Compound & Case & Method & Remark & Barrier to diffuse 10 Å from its lowest-energy site [eV] \\
\hline
interstitial Mg in amorphous SiOCN containing 11% H & 0 charge state, average over supercells & r²SCAN & not checked against measurements; the glass is a bond-switching model; a lower path may be missing & 2.23 \\
single Ga impurity atom in glassy SiOₓ with x = 1.75 & +1 charge state, average over supercells & r2SCAN+rVV10 on r2SCAN geometries & not checked against measurements; the glass is a bond-switching model & 0.61 \\
excess Rh atom in non-crystalline TiSi$_{2}$O$_{6}$ & 0 charge state, average over supercells & DD-PBE0 on r2SCAN geometries & not checked against measurements; a learned potential made the glass & 1.27 \\
excess In atom in non-crystalline La$_{2}$Si$_{2}$O$_{7}$ & +1 charge state, average over supercells & DD-PBE0 on r2SCAN geometries & not checked against measurements; a learned potential made the glass; a lower path may be missing & 2.60 \\
extra Ag atom in phosphosilicate glass with one P to eight Si & 0 charge state, average over supercells & HSE06 on r2SCAN geometries & not checked against measurements; the glass is a bond-switching model & 1.11 \\
excess Co atom in non-crystalline Al$_{2}$SiO$_{5}$ & 0 charge state, average over supercells & r2SCAN+rVV10 on r2SCAN geometries & not checked against measurements; a learned potential made the glass; an electronic state is unsure & 1.64 \\
an extra Ge atom in amorphous In2O3 & charge +4, mean over cells & HSE06 on r2SCAN geometries & not checked against measurements; a learned potential made the glass; a lower path may be missing & 3.31 \\
an extra Ag atom in organosilicate glass (SiCOH) with two methyl groups to three Si & charge 0, mean over cells & HSE06 on r2SCAN geometries & not checked against measurements; the glass is a bond-switching model & 0.35 \\